Calculated properties

According to r2SCAN+U, Ba2YMoO6 (I4/mmm) has an average volume per atom of 14.9 Å^3/atom.